First-principles data

Calculations on Nb2CuSrO6F in I-4m2 with HSE06 with spin–orbit coupling yield a undoped carriers of each sign (600 K) of 1.8e+15 per cm³.

Calculations on AuCuPdLa in R3m with r2SCAN yield a field gradient Vzz (Au) of 20.1 ×10²¹ V/m², a field gradient's asymmetry (Au) of 0.00, a quadrupole coupling size (Au) of 266 MHz and a highest NQR line (Au) of 133 MHz.